Computed values

| Compound | Case | Theory | Remark | Result |
|---|---|---|---|---|
| sublimation 1/3 Zn3(C5H12N3)3(Et)3(s) → ZnC7H17N3(g) (C5H12N3 has SMILES CN(C)C(=[N-])N(C)C) | molecular solid crystallizing in P-1, primitive cell containing 2 formula units | r2SCAN+rVV10//rev-vdW-DF2 | the same calculation in rev-vdW-DF2 missed its lab check on differences between like compounds | E_sub (no ZPE or thermal corrections) 165.5 kJ/mol; sublimation enthalpy at 298 K, estimated as the static lattice energy magnitude minus 2RT 160.6 kJ/mol |
| a shorted capacitor of tetragonal (P4mm) PbZr0.5Ti0.5O3 (001) between Au(001) electrodes | 17 cation planes thick, ending in (Zr,Ti)O2, ordered alloy, fcc Au strained to fit the film, abrupt single-domain model | r2SCAN+rVV10 | not checked against measurements; sensitive to the k-mesh | electric displacement D at the film center 73.6 μC cm⁻² |
| otherwise H-terminated Si(001)-2×1 | gain peak (mostly the antisymmetric Ge-H stretch of GeH3 bonded to Ge) in the infrared difference spectrum (after less before, reacting groups only, field normal to the surface, 20 cm-1 line width) of the step Ge2H6(g) → Ge2H5* + H* (at the two atoms of one dimer (bare Si and bare Ge)), 2.4 nm² supercell | r2SCAN+rVV10 | the product may have lower forms | harmonic frequency ω 2143 cm^-1 |
| m-HfO2 | complex formed by an Y substitutional on Hf and a S substitutional on O, charge +1, on the O site with 3 Hf at 2.04 to 2.14 Å, atom: O with 1 S at 1.71 Å, 2 Hf at 2.12 to 2.52 Å and 1 Y at 2.23 Å, 1.7 Å from the defect | r2SCAN ΔSCF | such values missed their lab check | O 1s BE shift referenced to the same crystallographic site in the pristine host 2.07 eV; O 1s binding energy minus its site-averaged value in the defect-free lattice 1.83 eV; initial-state O 1s binding-energy shift with respect to the corresponding site in the pristine crystal 2.21 eV; final-state contribution to the O 1s core-level shift relative to the same site in the perfect crystal -0.14 eV |